## SbS2H (R3m)
r2SCAN+D3(BJ) results
ρ: 4.899 g/cm3
average nearest-neighbor distance: 2.441 Å
length of lattice vector a: 3.708 Å
lattice constant c: 15.96 Å
⟨d⟩ from the Sb site to its 3 NNs: 2.141 Å

## AlInTe3 (R3m)
ωB97X results
calculated bandgap energy: 5.37 eV

## CaCoF5 (C2/m)
r²SCAN results
calculated bandgap energy: 1.28 eV

## CaTiPb2O6 (F-43m), on the lattice of CaZrPb2O6
HSEsol+SOC results
threshold energy for strong absorption (10 per micrometer): 3.748 eV
reflectance at 589 nm: 17.60 %
real part of the complex refractive index at 589 nm: 2.446
optical constant k at λ = 589 nm: 0.000
real part of the complex refractive index at 193 nm: 2.223
optical constant k at λ = 193 nm: 1.534

## ordered CdS0.5Se0.5 (Pmmn)
SevenNet-0 (machine-learned potential) results
configurational energy (I41/amd ordering taken as zero): 0.564 meV atom⁻¹

## YNi2O6 (P-31m)
PET-OMat-S (machine-learned potential) results
VRH shear modulus G: 58.64 GPa
polycrystalline Young's modulus (Hill): 155.9 GPa
elastic stiffness coefficient c11: 233.9 GPa
elastic stiffness coefficient c12: 117.6 GPa
elastic stiffness coefficient c13: 118.7 GPa
elastic stiffness coefficient c33: 195.6 GPa

## SnTeS4 (P-1), P-1 order with 50% unlike pairs
rev-vdW-DF2 results
configurational energy (C2/m ordering taken as zero): -5.698 meV atom⁻¹

## Cu2MoO4 (Fd-3m)
SevenNet-l3i5 (machine-learned potential) results
minimum optical phonon frequency ω_min at the Γ point (imaginary modes negative): 12.75 cm^-1